Crystal  Symmetry  System  Functional  Result
rhombohedral MnSnCl$_6$  #146  (0001) plane strained biaxially by +3%  DFT-LDA  largest spin moment on one atom 4.726 μB
MnBi2VO6  C2/c  -  r2SCAN meta-GGA  largest spin moment on one atom 3.870 μB
tetragonal Gd$_2$SiMoO$_8$  #82  (001) plane strained biaxially by +0.75%  DFT (PBEsol)  largest spin moment on one atom 6.787 μB; energy relative to the unstrained cell 1.086 meV/atom; mean in-plane stress, positive in tension 2.233 GPa
LuFe2O4  C2/m  +2% biaxial strain in the (001) plane, other dimensions held  PW91  largest spin moment on one atom 3.674 μB